## ordered Hg₀.₅Zn₀.₅S (P6₃mc), constrained to the HgZnSe₂ lattice
Stillinger-Weber (force field) results
polycrystalline shear modulus in the Voigt-Reuss-Hill approximation: 28.88 GPa
aggregate Young's modulus Y (VRH): 73.56 GPa
elastic constant C11: 96.66 GPa
elastic constant C12: 37.16 GPa
elastic constant C13: 30.42 GPa
elastic constant C33: 97.84 GPa

## CGeSn₂ (R3m)
SevenNet-0 (machine-learned potential) results
remark: doubtful: it relaxed to a cell whose proportions differ from the given one's by over 8%
polycrystalline shear modulus in the Voigt-Reuss-Hill approximation: 17.26 GPa
aggregate Young's modulus Y (VRH): 47.75 GPa
elastic constant C11: 89.06 GPa
elastic constant C12: 47.23 GPa
elastic constant C13: 62.43 GPa
elastic constant C33: 97.39 GPa

## KS₂Sb (R-3m)
PET-MAD-S 1.6+D3(BJ) (machine-learned potential) results
polycrystalline shear modulus in the Voigt-Reuss-Hill approximation: 25.62 GPa
aggregate Young's modulus Y (VRH): 63.88 GPa
elastic constant C11: 80.32 GPa
elastic constant C12: 22.50 GPa
elastic constant C13: 26.94 GPa
elastic constant C33: 65.94 GPa

## SbY (F-43m)
DFT (r2SCAN) results
polycrystalline shear modulus in the Voigt-Reuss-Hill approximation: 4.95 GPa
aggregate Young's modulus Y (VRH): 14.25 GPa
ΔE relative to the B1 phase: 551.3 meV/atom
polycrystalline Poisson's ratio ν (Hill average): 0.441
aggregate compressional wave velocity VP: 3.347 km s⁻¹

## Fe (Fm-3m)
PET-OMat-S (machine-learned potential) results
polycrystalline shear modulus in the Voigt-Reuss-Hill approximation: 99.85 GPa
aggregate Young's modulus Y (VRH): 229.2 GPa
elastic constant C11: 168.2 GPa
elastic constant C12: 78.36 GPa
elastic constant C44: 169.0 GPa
polycrystalline Poisson's ratio ν (Hill average): 0.147
measured: Fe (bcc, Im-3m): Young's modulus = 200 GPa (298 K); Fe (α, bcc, Im-3m): shear modulus = 84 GPa, Poisson's ratio = 0.29

## InGaAl2O6 (R3)
MACE-MPA-0 (machine-learned potential) results
polycrystalline shear modulus in the Voigt-Reuss-Hill approximation: 94.86 GPa
aggregate Young's modulus Y (VRH): 244.9 GPa
elastic constant C11: 357.0 GPa
elastic constant C12: 149.6 GPa
elastic constant C13: 108.6 GPa
elastic constant C33: 319.2 GPa

## HO₂Sc (Pa-3)
PET-OMat-S+D3(BJ) (machine-learned potential) results
polycrystalline shear modulus in the Voigt-Reuss-Hill approximation: 84.17 GPa
aggregate Young's modulus Y (VRH): 217.2 GPa
elastic constant C11: 295.4 GPa
elastic constant C12: 110.7 GPa
elastic constant C44: 79.11 GPa
polycrystalline Poisson's ratio ν (Hill average): 0.290

## CMoNNb (R3m)
PET-MAD-S 1.6 (machine-learned potential) results
polycrystalline shear modulus in the Voigt-Reuss-Hill approximation: 88.79 GPa
aggregate Young's modulus Y (VRH): 240.5 GPa
elastic constant C11: 393.0 GPa
elastic constant C12: 235.4 GPa
elastic constant C13: 206.6 GPa
elastic constant C33: 396.4 GPa